rev-vdW-DF2 gives the band of the torsion of OH bonded to Si (mixed with the Si-O stretch of OH bonded to Hf and Si; one mode per cell) at the reacting site after the step O-HfCl2(OH)* + H2O → O-HfCl(OH)2* + HCl (earlier: HfCl4 binds at O-H and loses Cl as HCl, then H2O replaces the grafted group's Cl with OH, releasing HCl) on OH-terminated α-cristobalite SiO2(101) with 4.9 single Si-OH groups per nm² (1.6 nm² surface cell) (remark: not checked against measurements; the product may have lower forms) an infrared intensity (per cell, field normal to the surface) of 19 km/mol.